Calculated properties

crystal & space group & system & theory & remark & result \\
\hline
LaB6 & Pm-3m & - & SCAN & - & N(E) within ~0.4 eV of E$_F$ 0.128 states/eV per atom \\
Nb3VS4Se4 & - & sheet & DFT (PBE) & doubtful & net spin moment 0.2 μ_B/atom \\
VGeSn & Fdd2 & (010) surface, 6.7 Å film & DFT (r2SCAN) & - & net spin moment 0.8 μ_B/atom \\
monoclinic ordered Al$_{1.5}$In$_{0.5}$BPAs$_2$ & C2, #5 & - & DFT (PBE) & - & average nearest-neighbor distance around In (CN = 4) 2.544 Å; average nearest-neighbor distance around Al (CN = 4) 2.402 Å \\
rock-salt SiC & Fm-3m & N substituting for C, 1 in 27 & GFN1-xTB (tight binding) & - & N(E) within ~0.4 eV of E$_F$ 0.049 states/eV per atom \\
rhombohedral ordered Ge$_{1.5}$Si$_{1.5}$N$_4$ & R3, #146 & Ge$_{\mathrm{i}}^{0}$, supercell size: 28 atoms, reference: pure elements & PET-OMat-S+D3(BJ) (machine-learned potential) & - & formation enthalpy 8.2 eV \\
orthorhombic IrCoMn$_2$Si$_2$ & Pmc2$_1$, #26 & - & DFT-LDA & - & volume 12 Å³ per atom \\
rhombohedral Al$_3$ScO$_6$ & R3, #146 & Va$_{\mathrm{Al}}^{0}$ (site 1 of 3), 40-site supercell & r2SCAN+rVV10 & - & calculated largest energy gap near the Fermi level 4.555 eV; calculated E$_{LUMO}$ − E$_{HOMO}$ 0.481 eV \\
tetragonal ordered AlSb$_{0.5}$As$_{0.5}$ & P$\bar{4}$m2, #115 & Hg$_{\mathrm{Al}}$, with 5% mercury & DFT (PBEsol) & doubtful & M$_{tot}$ per cell 0.492 μ_B; largest on-site spin moment 0.051 μ_B \\
rhombohedral NbZr$_3$C$_4$ & R$\bar{3}$m, #166 & Hf$_{\mathrm{Zr}}$ (site 1 of 2), 1/12 substitution & PET-OMAD-S (machine-learned potential) & - & substitutional energy -0.1 eV \\
orthorhombic MoW$_2$Si$_6$ (0 0 1) surface & C222, #21 & thickness t = 13.3 Å & vdW-DF & doubtful: it includes the strain energy of another functional's geometry & surface energy γ 1.8 J/m2 \\
Au5As & R32 & - & DFT (PBEsol) & - & N(E) within ~0.4 eV of E$_F$ 0.353 states/eV per atom \\